Calculations on He$_{2}$CoFeF$_{6}$ (space group P4/mmm) with r2SCAN+U fit to orders yield a magnon bandwidth W from a fit to the energies of magnetic configurations of 108 meV, a Weiss constant from a fit to ordered spin states of -832 K, a magnon velocity from energy mapping of 28.4 km/s and a MFA antiferromagnetic transition temperature T_N by energy-mapping analysis of 768 K.
With r2SCAN+U fit to orders, we obtain for trirutile Fe$_{2}$LiF$_{6}$ (space group P4$_{2}$nm) a magnon bandwidth W from a fit to the energies of magnetic configurations of 21 meV, a Weiss constant from a fit to ordered spin states of -129 K, a magnon velocity from energy mapping of 5.4 km/s and a MFA antiferromagnetic transition temperature T_N by energy-mapping analysis of 157 K.
Calculations on Fe$_{2}$OF$_{3}$ (space group P2$_{1}$) with r2SCAN+U fit to orders yield a magnon bandwidth W from a fit to the energies of magnetic configurations of 88 meV, a Weiss constant from a fit to ordered spin states of -561 K, a magnon velocity from energy mapping of 12.4 km/s and a MFA antiferromagnetic transition temperature T_N by energy-mapping analysis of 707 K.
With r2SCAN+U fit to orders, we obtain for MnFeF5 (space group C2) a magnon bandwidth W from a fit to the energies of magnetic configurations of 46 meV, a Weiss constant from a fit to ordered spin states of -444 K, a magnon velocity from energy mapping of 14.9 km/s and a MFA antiferromagnetic transition temperature T_N by energy-mapping analysis of 387 K.